Computed values

crystal  symmetry  method  result
Mn3O5B  P2/m  r2SCAN+U  valence-band hole effective mass at an angle of 17° to the reciprocal axis c* 11 m_e; b-axis hole effective mass 11 m_e; effective mass of holes at 17° to the a-axis 17 m_e
C14H19BO4  P21  r2SCAN+rVV10  principal component of the electric field gradient at the boron site 2.94 ×10²¹ V/m²; η_Q(B) 0.49; B quadrupolar coupling constant C_Q (absolute value) 2.89 MHz; highest nuclear quadrupole resonance frequency of boron 1.50 MHz